AgAu$_{6}$ (P4/mmm, No. 123) / EAM (force field) / bulk modulus 149 GPa
Ag$_{2}$CdSe$_{2}$SiTe$_{2}$ (Fmm2, No. 42) / DFT (PBEsol) / bulk modulus 52 GPa
AlN$_{3}$Sc$_{2}$ (Pmmm, No. 47) / PET-OMAD-S (machine-learned potential) / bulk modulus 214 GPa
AgAu$_{2}$CaZn$_{2}$ (P-3m1, No. 164) / DFT (PBEsol) / bulk modulus 77 GPa
Au$_{4}$In$_{7}$Sb (P-43m, No. 215) / DFT (PBEsol) / bulk modulus 71 GPa
PdTa$_{3}$ (Pm-3n, No. 223) / PET-OMAD-S (machine-learned potential) / bulk modulus 203 GPa
BGaP$_{2}$ (Pmc2$_{1}$, No. 26) / DFT (PBEsol) / bulk modulus 117 GPa
Ge$_{4}$NbTi (F222, No. 22) / DFT (PBEsol) / bulk modulus 140 GPa
CaSbZr (P4/nmm, No. 129) / DFT (PBEsol) / bulk modulus 65 GPa
CoCuGe$_{2}$Hf$_{2}$ (P3m1, No. 156) / MACE-MPA-0 (machine-learned potential) / bulk modulus 147 GPa
Ge$_{2}$SSe$_{3}$Sn$_{2}$ (Pm, No. 6) / rVV10 / bulk modulus 29 GPa
Hg$_{3}$Se$_{2}$Te (P3m1, No. 156) / PET-OMat-S (machine-learned potential) / bulk modulus 37 GPa